ZrNi contact on AlGaN2(0001)
functional: r²SCAN
interface energy: -0.56 J/m²

Be5Au contact on GaN(000-1)
functional: r²SCAN
interface energy: -0.46 J/m²

Rh2Sb on SiGe(001)
functional: r²SCAN
interface energy: -0.59 J/m²

Cu(001) on MgSiN2(010) (β-NaFeO2 structure)
functional: r²SCAN+rVV10 with HSE06 band edges
electron barrier: 2.96 eV

Hf2Si(101) grown on YCu5(10-10)
functional: r²SCAN+rVV10
work of separation: 3.32 J/m²
shortest distance across: 2.31 Å
contact potential: -0.84 eV

largely disordered Tl3Zr on an amorphous Al2O3 substrate, with 7 interfacial O atoms per nm²
functional: r²SCAN
remark: a learned potential made the glass; this method failed its lab check
effective work function: 4.658 eV

ZrSiSe(001) grown on Cs2S(100)
functional: r²SCAN+rVV10
remark: this method failed a lab check: work of separation
work of separation: 0.38 J/m²

CaZrO3(100) grown on Ir(100)
functional: r²SCAN+rVV10
remark: this method missed its lab check
electronic permittivity of the film along the normal: 4.32

ReSi contact on InAs(110)
functional: r²SCAN with HSE06 band edges
remark: this method failed its lab check
electron barrier: -0.59 eV
hole barrier: 0.84 eV

amorphous Sm0.7Nb0.3O1.8 on 4H-SiC
functional: r²SCAN
remark: a learned potential made the glass
insulator density: 6.501 g/cm³
insulator's optical permittivity: 4.166

TiSb2 on CdS(0001)
functional: r²SCAN
interface energy: 0.16 J/m²

Sm(0001) grown on CdTe(110)
functional: r²SCAN+rVV10
shortest distance across: 3.08 Å
interface dipole: -1.00 eV

P4/mmm Ba2Nb5O9(001) on Fd-3m MgAl2O4(100)
functional: r²SCAN+rVV10
shortest distance across: 1.86 Å

ThGe(100)/FeP2(001) contact
functional: r²SCAN+rVV10 with HSE06 band edges
remark: this method failed a lab check: a barrier's change between two metals on one substrate
electron barrier: 0.82 eV
hole barrier: 0.79 eV

Co2MnSi(110)/BaSnO3(110) contact
functional: r²SCAN+rVV10 with HSE06 band edges
remark: this method failed a lab check: a barrier's change between two metals on one substrate
electron barrier: -0.35 eV
hole barrier: 2.93 eV

Ge_In at the TiN(001)/InP(001) interface, sheet concentration of 1.43×10¹⁴ atoms/cm²
functional: r²SCAN
remark: a nearly equal site gives another shift; an idealized interface; this method failed its lab check on Si and Ge
segregation energy (from the interior of InP): -0.42 eV

Fe(110)/Ta2O5(100) contact
functional: r²SCAN+rVV10 with HSE06 band edges
remark: this method failed a lab check: a barrier's change between two metals on one substrate
electron barrier: 0.95 eV
hole barrier: 3.73 eV

BaZr0.25Ti0.75O3/YSc0.5Lu0.5O3 on BaZr0.25Ti0.75O3(001)
functional: a dielectric-dependent hybrid with spin–orbit coupling
hole barrier from the first layer into the second: -0.380 eV
computed first layer's gap: 3.402 eV
computed second layer's gap: 6.644 eV

AlInP2(100) [zincblende (110)] on top of CuInS2(110)
functional: r²SCAN+rVV10 with dielectric-dependent hybrid r²SCAN band edges
remark: not checked against measurements
valence offset (film less substrate): -0.08 eV
conduction offset (film less substrate): 1.14 eV

HfGe2(010) grown on AlGaN2(100) [wurtzite (11-20)]
functional: r²SCAN+rVV10
remark: this method failed a lab check: work of separation
work of separation: 2.65 J/m²

CoGe(100) grown on InP(110)
functional: r²SCAN+rVV10
shortest distance across: 2.14 Å
interface dipole: 0.23 eV

SrGa4(101) grown on Al4CO4(010)
functional: r²SCAN+rVV10
shortest distance across: 1.92 Å
interface dipole: 0.00 eV

amorphous Mg0.7Ga0.3O1.15/4H-SiC gate stack
functional: r²SCAN
remark: a learned potential made the glass
insulator density: 3.673 g/cm³
insulator's optical permittivity: 3.050

Nb3Si2(110)/GaAs(110) contact
functional: r²SCAN+rVV10 with HSE06 band edges
remark: this method failed a lab check: a barrier's change between two metals on one substrate
electron barrier: 0.72 eV
hole barrier: 0.59 eV